| crystal | symmetry | method | remark | net spin moment [Bohr magnetons per atom] |
|---|---|---|---|---|
| BaRu2Sb2 | I4/mmm, no. 139 | DFT (PBE) | - | 0.0 |
| RbAu | I41md | DFT (PBE) | - | 0.0 |
| KNO2 (potassium nitrite) | Cm, no. 8 | r2SCANh | - | 0.0 |
| MnNiGe | P-62m | DFT (r2SCAN) | the magnetic order is undecided | 1.2 |
| KLiZrF6 | Cmcm, no. 63 | DFT (r2SCAN) | - | 0.0 |
| Sr2Bi2O2Se3 | C2/m, no. 12 | r2SCAN+rVV10 | - | 0.0 |
| Ag2ReO4 | P3m1, no. 156 | DFT (r2SCAN) | - | 0.0 |
| ZnMnCr2O6 | R3, no. 146 | DFT (PBE) | - | 0.3 |
| NaLa6OsI12 | R-3 | r2SCAN+rVV10 | - | 0.0 |
| Li6CCl2 | Immm | DFT (r2SCAN) | - | 0.0 |
| Nb2VS4 | Pc, no. 7 | r2SCAN+rVV10 | - | 0.0 |
| LiBa3Bi2 | I4/mmm, no. 139 | DFT (PBE) | - | 0.0 |